{"compound": "bilayer of MoSSe (S-Mo-Se from the bottom) on MoSSe (Se-Mo-S from the bottom) sliding from AbA BcB to AbA CaC stacking", "system": "strain: -4% biaxial, stacking order: bottom → top, anions: uppercase", "method": "rev-vdW-DF2", "remark": "the same calculation in r2SCAN+rVV10 missed its lab check; sensitive to the choice of valence shells", "domain wall width w_shear (FK model) [nm]": 4.31}
{"compound": "a bilayer of ZrSSe (S-Zr-Se from the bottom) on ZrSSe (Se-Zr-S from the bottom) sliding from AcB CaB to AcB AbC stacking", "system": "sites lettered from the bottom, anions in capitals", "method": "DFT-LDA", "remark": "the same calculation in r2SCAN+rVV10 missed its lab check", "domain wall width w_shear (FK model) [nm]": 4.89}
{"compound": "AbbA BccB-to-AbbA CaaC sliding path of the Se-Ga-Ga-S-S-Ga-Ga-Se (bottom to top) Ga2SSe bilayer of GaSe-type layers", "system": "anion positions in capital letters, lowest atomic plane first", "method": "r2SCAN+rVV10", "remark": "this method missed its lab check", "domain wall width w_shear (FK model) [nm]": 4.22}
{"compound": "parallel bilayer WSi2N4 sliding AbBcBbA BcCaCcB → AbBcBbA CaAbAaC (sites lettered from the bottom, anions in capitals)", "system": "strain: +2% biaxial, stacking order: bottom → top, anions: uppercase", "method": "optB86b-vdW", "remark": "the same calculation in r2SCAN+rVV10 missed its lab check", "domain wall width w_shear (FK model) [nm]": 6.79}
{"compound": "a bilayer of α-In2Se3-type In2S3 (fourfold side down) on α-In2Se3-type In2S3 (fourfold side up) sliding from AcBbA BcCaB to AcBbA CaAbC stacking", "system": "under a vertical pressure of 1 GPa, sites lettered from the bottom, anions in capitals", "method": "DFT-LDA", "remark": "the same calculation in r2SCAN+rVV10 missed its lab check; a layer's own planes slip at some shifts, so it may keep its form only by symmetry", "domain wall width w_shear (FK model) [nm]": 2.71}
{"compound": "bilayer of WSiGeN4 (N-Si-N-W-N-Ge-N from the bottom) on WSiGeN4 (N-Ge-N-W-N-Si-N from the bottom) sliding from AbBcBbA BcCaCcB to AbBcBbA CaAbAaC stacking", "system": "anion positions in capital letters, lowest atomic plane first", "method": "rev-vdW-DF2", "remark": "the same calculation in r2SCAN+rVV10 missed its lab check", "domain wall width w_shear (FK model) [nm]": 6.83}
{"compound": "a bilayer of α-In2Se3-type Al2Se3 (fourfold side up) on α-In2Se3-type Al2Se3 (fourfold side down) sliding from AbBcA BaCcB to AbBcA CbAaC stacking", "system": "sites lettered from the bottom, anions in capitals", "method": "optB86b-vdW", "remark": "the same calculation in r2SCAN+rVV10 missed its lab check; sensitive to the choice of valence shells", "domain wall width w_shear (FK model) [nm]": 4.52}
{"compound": "parallel bilayer of GaSe-type AlSe sliding from AbbA BccB to AbbA CaaC stacking", "system": "anion positions in capital letters, lowest atomic plane first", "method": "optB86b-vdW", "remark": "the same calculation in r2SCAN+rVV10 missed its lab check; sensitive to the choice of valence shells", "domain wall width w_shear (FK model) [nm]": 4.38}
{"compound": "a parallel bilayer of GaSe sliding from AbbA BccB to AbbA CaaC stacking", "system": "under a vertical pressure of 2 GPa, sites lettered from the bottom, anions in capitals", "method": "r2SCAN+rVV10", "remark": "this method missed its lab check", "domain wall width w_shear (FK model) [nm]": 3.06}